Computed values

With DFT-HSE06, we obtain for a thin (010)-oriented layer of Ce2Ru2Al (about 10 Å thick, with lanthanum in place of the outermost cerium) a workfunction of 2.47 eV.

With BEEF-vdW, we obtain for the (110) surface of Pd4Au3 (space group Immm) (11.4 Å film) a workfunction of 5.54 eV.

With HISS, we obtain for the (001) surface of La2NiS (space group Cmcm) (8.2 Å film) a workfunction of 2.64 eV.

Calculations on a (001)-oriented Fe2Co surface (space group Fmmm, #69) (d_slab = 5.9 Å) with DFT (LDA) yield a workfunction of 4.59 eV.

With DFT-HSE06, we obtain for a (100)-oriented LuCoH3 surface (space group Cmcm, #63) (d_slab = 5.3 Å) (remark: doubtful) a workfunction of 2.61 eV.

With DFT-PBEsol, we obtain for Te(Se)⁰ in a sheet of W2SeTe3 (36 atoms/cell) (remark: doubtful) a workfunction of 4.29 eV.

Calculations on the (010) surface of Au3O4 (space group P21/c) (13.6 Å film) with r2SCAN+rVV10 yield a workfunction of 6.65 eV.

Calculations on a (11-20)-oriented Hf3ZrBi2As2 surface (space group P3m1, #156) (d_slab = 9.8 Å) with DFT-r2SCAN yield a workfunction of 4.03 eV.

Calculations on a (110)-oriented Ag2V2TiS6 surface (space group C2/m, #12) (d_slab = 9.5 Å) with OFR2 yield a workfunction of 5.05 eV.

With DFT-HSE06, we obtain for the (100) surface of Mn4RhCo3 (space group I4/mmm) (4.0 Å film) a workfunction of 3.82 eV.

Calculations on a neutral Se vacancy (6-fold site) in a sheet of In3Se4 (28-atom cell) with DFT-r2SCAN (remark: doubtful) yield a workfunction of 5.10 eV.

With DFT-PBEsol, we obtain for a (100)-oriented BaPd2Ag4 surface (space group I4/mmm, #139) (d_slab = 10.5 Å) a workfunction of 3.72 eV.

With SOGGA, we obtain for a (11-20)-oriented Zr4CuC2N surface (space group R-3m, #166) (d_slab = 6.6 Å) a workfunction of 2.97 eV.

Calculations on a (001)-oriented Y3Cu4Si2 surface (space group C2/m, #12) (d_slab = 7.7 Å) with DFT (LDA) yield a workfunction of 3.97 eV.

Calculations on a (110)-oriented LiNbIrAl surface (space group F-43m, #216) (d_slab = 10.8 Å) with DFT-PBEsol yield a workfunction of 3.79 eV.

With DFT (LDA), we obtain for a (10-10)-oriented Mg2Si surface (space group P-62m, #189) (d_slab = 12.2 Å) a workfunction of 3.83 eV.

With r2SCAN+rVV10, we obtain for the (100) surface of Co2NiAl5 (space group I4mm) (5.9 Å film) a workfunction of 4.66 eV.

With DFT (LDA), we obtain for a sheet of InGe6Te8 (space group R-3) (2 layers) (remark: doubtful) a workfunction of 5.19 eV.

With MS0, we obtain for a (010)-oriented In2Te surface (space group Cmcm, #63) (d_slab = 6.5 Å) a workfunction of 4.48 eV.

With DFT-r2SCAN, we obtain for a (100)-oriented tetragonal Heusler FeRh2Sn surface (d_slab = 8.2 Å) a workfunction of 4.45 eV.

With DFT-HSE06, we obtain for a (110)-oriented InAu2Sb surface (space group P4/mmm, #123) (d_slab = 11.2 Å) (remark: doubtful) a workfunction of 4.40 eV.

With DFT-PBEsol, we obtain for a (11-20)-oriented Mg7Pd2Ag surface (space group P3m1, #156) (d_slab = 4.6 Å) a workfunction of 3.57 eV.

Calculations on a (100)-oriented W3Mo surface (space group P4/nmm, #129) (d_slab = 4.7 Å) with DFT-r2SCAN yield a workfunction of 3.93 eV.

With DFT-PBEsol, we obtain for a (0001)-oriented Y2Pd6B surface (space group R-3m, #166) (d_slab = 4.6 Å) a workfunction of 4.28 eV.

Calculations on a (11-20)-oriented Ru2Ni3Cu2 surface (space group R-3m, #166) (d_slab = 3.9 Å) with DFT-r2SCAN yield a workfunction of 4.29 eV.

Calculations on a (001)-oriented Ba2CuO4 surface (space group I4/mmm, #139) (d_slab = 6.4 Å) with DFT-r2SCAN yield a workfunction of 3.24 eV.

With DFT-PBEsol, we obtain for a (100)-oriented NbNiAs surface (space group Pnma, #62) (d_slab = 12.5 Å) a workfunction of 4.89 eV.

Calculations on a (100)-oriented MoPd7 surface (space group I4/mmm, #139) (d_slab = 9.7 Å) with DFT-PBEsol yield a workfunction of 4.99 eV.

Calculations on a (110)-oriented Ba3MgAg2 surface (space group P4/mmm, #123) (d_slab = 8.6 Å) with DFT-HSE06 yield a workfunction of 2.42 eV.

Calculations on a two-dimensional (2D) nanosheet of HfTaSnSe6 (space group Cm, #8) (2 monolayers) with HSE06+D3(BJ) (remark: doubtful) yield a workfunction of 5.36 eV.

With HSE12, we obtain for the (110) surface of Ag4Cu (space group I4/m) (13.4 Å film) a workfunction of 3.97 eV.

Calculations on a (11-20)-oriented La2CoSi surface (space group R3m, #160) (d_slab = 6.1 Å) with DFT (LDA) yield a workfunction of 3.11 eV.